Computed values

When the (11-20) surface of Sr2YSbO6 (space group R-3) (5.9 Å film) is calculated with HSE06, the computed E_g^dir is 3.967 eV.
When Ni2P2Sc (space group I4/mmm, tetragonal) is calculated with vdW-DF, the average DOS within approximately ±0.2 eV of the Fermi level is 0.306 states/eV per atom.